DFT results

RPBE on r²SCAN geometries run on Ag on Ta's site in amorphous Ta50N32O18, mean over sites (remark: not checked against measurements; a learned potential made the glass; only 2 sites gave a value; sites were chosen for an easy hop of the host's atom) finished: barrier to jump into a neighbouring Ta vacancy = 0.90 eV
DFT (r2SCAN) run on Au-for-Ta substitution in amorphous Ta50C25N25, mean over sites (remark: not checked against measurements; a learned potential made the glass; some hops don't start from their lowest state; only 2 sites gave a value; sites were chosen for an easy hop of the host's atom) finished: barrier to jump into a neighbouring Ta vacancy = 0.12 eV
DFT (r2SCAN) run on V atom occupying an Ta site in amorphous Ru50Ta50, mean over sites (remark: not checked against measurements; a learned potential made the glass; only 2 sites gave a value; sites were chosen for an easy hop of the host's atom) finished: barrier to jump into a neighbouring Ta vacancy = 0.70 eV
PBEsol on r²SCAN geometries run on Ir-for-Ta substitution in amorphous TaN, mean over sites (remark: not checked against measurements; a learned potential made the glass; some hops don't start from their lowest state; sites were chosen for an easy hop of the host's atom) finished: barrier to jump into a neighbouring Ta vacancy = 0.56 eV